Simulation summary

monoclinic LiP2SbSe6 (P21/c); r²SCAN+rVV10; density: 4.52 g/cm^3; decomposition energy ΔEd (compound minus competing phases): 27 meV/atom; crystal binding energy relative to isolated atoms: 3.15 eV atom⁻¹